Calculations on an O atom (bonded to 1 In, 1 Ga and 1 Zn; 3.47 Å from the defect) at interstitial H (charge -1; as H on metal; nearest metals Ga at 1.6 Å, Zn at 3.1 Å, Zn at 3.2 Å, Ga at 3.2 Å and Zn at 3.3 Å) in amorphous InGaZnO4 of low density (5.24 g/cm³) with HSE06 on r²SCAN geometries (remark: such values missed their lab check; a learned potential made the glass; usually not the lowest form at this charge) yield a ¹⁷O C_Q of 5.61 MHz.